{"compound": "Mg2AgAlSe4", "space_group": "I-42m", "method": "EV93", "computed energy gap [eV]": 2.51}